[PBE] MgZn₂O₃ (Cm), +2% (001) biaxial strain: volume = 13 Å³ per atom
[PBE] HgZnSn2O6 (R3), +1.2% biaxial strain in the (0001) plane: volume = 13 Å³ per atom